At the PBEsol level, FrOsF6 [No. 148] (remark: doubtful) shows an electron band mass of 5.66 mₑ.
At the HSE06+D3 level, Al3GaS4F4 [No. 156] shows an electron band mass of 0.36 mₑ.
According to PBEsol, Mg3Zn3S5Se [No. 1] has an electron band mass of 0.20 mₑ.
At the EV93 level, GaAl2As2Sb [Imm2] shows an electron band mass of 0.27 mₑ.
According to r2SCAN, HgMg2Se2Te [No. 156] has an electron band mass of 0.12 mₑ.
At the vdW-DF-cx level, a sheet of CuP2BiSe6 [R-3] (2 layers) shows an electron band mass of 0.16 mₑ.
According to r2SCAN, SrTlO2Br [No. 11] has an electron band mass of 0.58 mₑ.
According to PBEsol, Ba6SbAsCl2Br4 [I4/mmm] has an electron band mass of 0.35 mₑ.
According to SOGGA, ZnCdN12 [No. 1] has an electron band mass of 1.11 mₑ.
At the r2SCAN+D3(BJ)-ATM level, Cs2SrZn2S4 [C2/m] shows an electron band mass of 0.31 mₑ.
According to r2SCAN, ZnHfN2 [R-3m] (remark: doubtful) has an electron band mass of 0.51 mₑ.
At the r2SCAN level, a sheet of SnGeS2Se2 [P21/m] (2 layers) (remark: doubtful) shows an electron band mass of 0.32 mₑ.
At the HSE06 level, GaAl2PSb2 [Imm2] shows an electron band mass of 0.20 mₑ.
At the BLYP level, SrTcO3 [No. 12] shows an electron band mass of 1.63 mₑ.
According to HSE06+D3(BJ), a sheet of HfSeHBr [R3m] (3 layers) (remark: doubtful) has an electron band mass of 0.38 mₑ.
At the HSE06 level, MgTaVO6 [Cm] (remark: doubtful) shows an electron band mass of 2.23 mₑ.
At the PBEsol+D3(BJ) level, Ge2PN3 [P21] shows an electron band mass of 0.56 mₑ.
At the r2SCAN-L level, a sheet of Sn2PtS4Se2 [Cm] (1 layer) shows an electron band mass of 0.81 mₑ.
At the r2SCAN level, CaHgBr2 [No. 166] shows an electron band mass of 0.57 mₑ.
According to HSE06, RbGaSbH [No. 156] has an electron band mass of 0.09 mₑ.
At the HSE06+D3(BJ) level, a freestanding sheet of W2Mo3S9Se [No. 8] (2 layers) shows an electron band mass of 0.36 mₑ.
According to v2-sregTM, Mn2SnS6 [C2/m] (remark: doubtful: the gap is so narrow that the bands may be inverted) has an electron band mass of 0.87 mₑ.
According to PBEsol, KHfO3 [No. 12] (remark: doubtful) has an electron band mass of 2.32 mₑ.
At the rVV10 level, a freestanding sheet of ThNAt [No. 129] (2 layers) shows an electron band mass of 0.58 mₑ.